- oxygen vacancy complexed with NH in the vicinity of the SiO2/InGaZnO4 interface (both amorphous, model 2), 2.3 Å deep in a-InGaZnO4, measured from interface 1: HSE06 (remark: one site in one model) net spin magnetic moment in charge state 0 0.00 Bohr magnetons
- Si vacancy near the interface of SiO2 on 4H-SiC(11-20), 4-fold C-coordinated site in 4H-SiC, 5.3 Å away from interface 2: HSE06 (remark: one site in one model) net spin magnetic moment in charge state -3 1 Bohr magnetons, smallest C-C interatomic distance across the vacant site (charge state -3) 3.29 angstrom, maximum Hirshfeld spin moment on a single atom (C), charge state -3 0.56 Bohr magnetons